Computed values

Ni3Pt in P6_3/mmc by PBEsol+SOC -> mean density of states in a window of roughly ±0.4 eV centred on E_F 1.654 states/eV per atom, maximum spin magnetic moment on a single atom 0.661 Bohr magnetons, highest atom-resolved orbital moment m_L in absolute value 0.117 Bohr magnetons
CaPtSi in P2_13, Sn atom occupying a Si lattice site (Sn_Si), on 1 of 16 sublattice sites by r²SCAN+SOC -> mean density of states in a window of roughly ±0.4 eV centred on E_F 0.271 states/eV per atom
CsCl-type ScPd, neutral Sc vacancy (V_Sc), 32 atoms per supercell by r2SCAN -> mean density of states in a window of roughly ±0.4 eV centred on E_F 0.613 states/eV per atom
SrRh2SiGe in I4mm, neutral Si vacancy (V_Si), 25 atoms per supercell by PBEsol -> mean density of states in a window of roughly ±0.4 eV centred on E_F 0.417 states/eV per atom
L1₁-ordered PtCu, Mo atom occupying a Cu lattice site (Mo_Cu), on 1 of 16 sublattice sites by r2SCAN -> mean density of states in a window of roughly ±0.4 eV centred on E_F 0.551 states/eV per atom
Y5S6 in C2/m, neutral H interstitial (H_i), 33 atoms per supercell by PBEsol -> mean density of states in a window of roughly ±0.4 eV centred on E_F 0.311 states/eV per atom
Ba2CuZnO4 in P4/mmm by PBEsol -> mean density of states in a window of roughly ±0.4 eV centred on E_F 0.097 states/eV per atom
Sc5As4Se in I4/m, neutral Sc self-interstitial (Sc_i), 30 atoms per supercell by r²SCAN-L -> mean density of states in a window of roughly ±0.4 eV centred on E_F 0.456 states/eV per atom